Calculated properties

| Crystal | Symmetry | System | Functional | Remark | Result |
|---|---|---|---|---|---|
| Si-O bond of Si(OH)$_{3}$-OC(O)CH$_{3}$ (model cluster of deposited SiO$_{2}$) cleaved in water by H$_{3}$PO$_{4}$ | - | 3 further explicit waters, etchant at 1 mol/L, associative path | PBE0-D3(BJ)/SMD//B3LYP-D4 | this method missed its lab check; in ωB97M-V/SMD it lies below a neighboring minimum, so is no barrier from that side | ΔG‡ of TS2 (Si–O scission with 2 H transfers, 25 °C) measured from the separated reactants 14.0 kJ/mol |
| complex formation in water (C$_{4}$H$_{6}$O$_{5}$ + [TiO(OH)$_{4}$]²⁻ → [Ti(C$_{4}$H$_{3}$O$_{5}$)(OH)$_{3}$]²⁻ + 2 H$_{2}$O) | - | ligand, in any protonation state: L-malate | DLPNO-CCSD(T)/CBS//B3LYP-D4 plus ωB97M-V/SMD solvation with no outer waters | not checked against measurements, and ωB97M-V/SMD's mean absolute error on binding constants is 9.3 log units | logarithmic equilibrium constant log K at 25 °C 22.1 |
| Si$_{3}$N$_{4}$/GaN (polar faces) | - | N atom (bonded to 2 Si at 1.73 Å and 1 Ga at 1.94 Å; 2.6 Å from the defect's centre; 1.2 Å into the amorphous Si3N4 from the interface at the Ga face (0001) of GaN) at an N vacancy (charge 0; spin moment 1 μB; 3.4 Å into the amorphous Si3N4 from the interface at the Ga face (0001) of GaN) in a stack | r2SCAN ΔSCF on HSE06 geometries | atoms' shifts narrowly missed their lab check; one small model of the interface; the mean of any spin-split line | N 1s core-level shift relative to the same atom in the defect-free structure 0.16 eV |
| single Cr atom adsorbed on monolayer 1T-PtS$_{2}$ | - | - | HSE06+D3(BJ)//r2SCAN+rVV10 | the same calculation in r2SCAN+rVV10 missed its lab check on metal adatoms | adatom adsorption energy E$_{ads}$ (gas-phase atom as zero, negative if bound) -1.798 eV |
| the aqueous cleavage of the Si-N bond of Si(NH2)(OH)2-N(SiH3)2 (a cluster model of silicon nitride) by two HF | - | 3 further explicit waters, etchant at 1 mol/L, its parts already together, associative path | ωB97M-V/C-PCM//B3LYP-D4 | this method missed its lab check; probably overstates the barrier, as another protonated group would leave first; ωB97M-V's Si-N barriers are far below those from measured etch rates | Δ‡G at 25 °C (greatest increase from the reactants or any preceding local minimum) 38.3 kJ/mol; log10 of the pseudo-first-order Eyring rate constant per bond in s⁻¹ at 25 °C and 1 mol/L preassociated etchant 6.1 |
| F on O's site in amorphous In-Ga oxide (In:Ga = 3:1) | - | at an O site originally bonded to In at 2.06 Å, In at 2.07 Å, In at 2.10 Å | HSE | a learned potential made the glass; not checked against measurements; one site in one model | Fermi level, counted upwards from the conduction band minimum, at which the ion takes two electrons and parts into a neutral O vacancy and a distant ion (charge +1) 1.06 eV |
| gallium substituting for hafnium near the interface of amorphous HfO$_{2}$ on amorphous InGaZnO$_{4}$ | - | 0.6 Å into the amorphous HfO2 from interface 2, at a site bonded to 8 O | HSE | one site in one model; this method missed its lab check | 17O isotropic hyperfine interaction at the main spin-bearing atom, charge state 0 -74.3 MHz |
| zinc-blende SiGe | F-43m | Nb on Si's site, an ordered alloy, charge -1, spin 1, about Td symmetry, nucleus: Ge with 3 Si at 2.38 Å and 1 Nb at 2.53 Å, 2.53 Å from the atom with the most spin, mean of 4 alike | PBEsol on HSE06 geometries | the isotropic part lacks core polarization | a$_{iso}$(⁷³Ge) 11.7 MHz; anisotropic ⁷³Ge hyperfine coupling constant b (A∥ = a + 2b) 0.35 MHz |
| C | #227 | substitutional silver, charge -2, spin 1/2, about Cs symmetry | DD-PBE0 on HSE06 geometries | - | total spin population on the Ag atoms 0.23 electrons; total spin population on the C atoms 0.77 electrons |
| amorphous ternary oxide containing indium and zinc in a mole ratio of 5 to 1 | - | O atom (bonded to 3 In and 1 Zn at 1.93 to 2.30 Å), defect-free, quenched sample 4 | LAK on r2SCAN geometries | such values missed their lab check; a learned potential made the glass | oxygen-17 quadrupolar coupling C_Q 3.58 MHz |
| HfO$_{2}$ (polar orthorhombic, No. 29) doped with Al and P on 3.12% and 3.12% of the cation sites respectively | - | stress-free, one quasi-random Hf30AlPO64 cell, single domain, axis 1 the long one and 3 along the polarization as counted from fluorite | HSE | not checked against measurements; a more distorted form of the stress-free polar phase is lower | C44 85 GPa; C55 62 GPa; C66 107 GPa |
| rutile-phase TiO$_{2}$ containing 1 Sc and 1 P in place of Ti atoms per 16 formula units | - | lowest arrangement found, stress-free, space group Cm, the ideal rutile cell's axes a ≤ b | GGA-PBEsol | not checked against measurements; functionals disagree on whether it's polar; the cell is polar, so this may be a frozen ferroelectric's response; undoped rutile TiO2 comes out much too soft; includes local shifts around the defects | polarization estimated from nominal ionic charges 6.9 μC/cm² |
| reaction Ru(EtCp)2* → Ru(cyclo[C(CHCH3)CHCHCHCH])(EtCp)* + H* on Al-terminated RuAl(100) precovered with 1.9 CH3CH(CH2)CH3 per nm² | - | 1.61 nm² cell | harmonic transition-state theory on r2SCAN+rVV10//rev-vdW-DF2 | the same calculation in rev-vdW-DF2 missed its lab check on clean surfaces' barriers; may be too fast, as any rise to the separated fragments isn't counted | log10 of the forward rate constant in s⁻¹ at 200 °C 0.3; log10 of the forward rate constant in s⁻¹ at 300 °C 2.4; log10 of the forward rate constant in s⁻¹ at 400 °C 3.9 |
| amorphous indium gallium zinc oxide with an atomic ratio of In:Ga:Zn = 1:3:6 | - | O atom (bonded to 2 Ga and 1 Zn; 2.72 Å from the defect) at an O vacancy holding one H (charge -1; as H on metal; the missing O was bonded to 2 Ga and 1 Zn; nearest metals Ga at 1.7 Å, Zn at 1.9 Å, Ga at 2.5 Å, Zn at 3.2 Å and Ga at 3.3 Å) | LAK on r2SCAN geometries | such values missed their lab check; a learned potential made the glass; it may ionize in a larger cell; metals trap two of the electrons, and in HSE06 such forms are almost never as stable as charge +1 | oxygen-17 quadrupolar coupling C_Q 5.14 MHz |
| N-doped antipolar Pbca Hf$_{0.5}$Zr$_{0.5}$O$_{2}$ (3.12% of anion sites) with charge-compensating vacancies on 1.56% of the O sites | - | clamped to the polar phase's (111) plane at -2% biaxial strain, in its own lowest orientation, one quasi-random Hf16Zr16O61N2 cell | LDA | not checked against measurements | total energy difference with respect to the Pca2_1 ferroelectric film -13.5 meV per formula unit |
| BaF$_{2}$ surface with (111) orientation | - | ligand transfer F* + Hacac → acac* + HF, which hands acac to a top Ba atom (originally bonded to 7 F), 1.48 nm² cell | r2SCAN+rVV10 | - | Bader charge on the reacting F atom in the transition state -0.75 e; Bader charge on the reacting H atom in the transition state 0.73 e; Bader charge on the reacting O atom in the transition state -1.29 e |
| bare Pd(111) | - | ordered monolayer of the thiol C4H10S (R-SH → RS* + ½ H2, R = butyl), 5.09 molecules per nm², 1 per cell | BEEF-vdW on rev-vdW-DF2 geometries | not checked against measurements; r2SCAN+rVV10's magnetism here may be an artefact | energy change per molecule on reaction of the gas with the uncoated surface (negative if energy is released) -1.14 eV; substrate work function before coating 5.48 eV |
| an extra S atom in amorphous Ru50Ta50 | - | mean over cells, without zero-point energy | r²SCAN | not checked against measurements; a learned potential made the glass | solution energy E$_{sol}$ at the lowest-energy site (per atom, referenced to triplet S$_{2}$ gas) -1.92 eV |
| θ-Al2O3 | C2/m | Hf on Al's site next to a vacancy of O, charge 0, spin 1/2, on the Al site with 6 O at a mean 1.93 Å and the O site with 3 Al at a mean 1.79 Å, about Cs symmetry, nucleus: Hf with 5 O at 2.07 to 2.27 Å, part of the defect and with the most spin | PBEsol on HSE06 geometries | hardly checked against measurements for such a metal; the orbital term is left out, and may be large; the isotropic part lacks core polarization | ¹⁷⁷Hf Fermi contact hyperfine interaction 14.5 MHz; axial part (A∥ − A$_{iso}$)/2 of the ¹⁷⁷Hf hyperfine tensor -16.6 MHz |
| gas-phase dissociative ionization e⁻ + Te(NH2)(OtBu) → Te(OtBu) + NH2⁺ + 2 e⁻ | - | - | PBE0-D3(BJ)//ωB97X-D3(BJ) | not checked against measurements | thermochemical reaction threshold ΔE(0 K) 13.45 eV |
| hydroxylated (001) surface of monoclinic ZrO$_{2}$ with 7.5 bridging OH groups per nm² | - | band of the O-H stretch of hydrogen-bonded OH bonded to two Zr (3 modes per cell) at the reacting site before the step O-H* + MoO2Cl2 → O-MoO2Cl* + HCl, 1.1 nm² cell | GGA-PBEsol | - | mean bond length ⟨r⟩ of the stretching bonds 0.994 angstrom |
| an NbOI2-type monolayer of TaOF2 | - | relaxed from a polar start | LDA | not checked against measurements; rough, as the gap is nearly or fully closed; it has no polar well | distance between the top and bottom atomic planes 3.14 angstrom; dimerization of the metal atoms, long minus short metal–metal separation across the halogen bridges 0.485 angstrom |
| gaseous AlCl2(StBu) | - | name: (tert-butanethiolato)dichloroaluminium | G0W0@ωB97X-D3(BJ)//ωB97X-D3(BJ) | not checked against measurements | IE of occupied level 8, numbered from the top with degenerate levels merged 12.8 eV; IE of occupied level 9, numbered from the top with degenerate levels merged 13.5 eV; IE of occupied level 10, numbered from the top with degenerate levels merged 13.6 eV; IE of occupied level 11, numbered from the top with degenerate levels merged 14.3 eV; IE of occupied level 12, numbered from the top with degenerate levels merged 15.0 eV; IE of occupied level 13, numbered from the top with degenerate levels merged 15.7 eV |
| wurtzite-type ZnO with sodium substituted on 4.17% and yttrium on 4.17% of the cation sites | - | stress-free, one quasi-random Zn44Na2Y2O48 cell, uniform polarization reversal through the layered hexagonal structure | r2SCAN+rVV10 | - | mean anion displacement between the two polarization states, relative to the cations 1.199 angstrom; effective anion charge averaged over the switching path -2.00 e |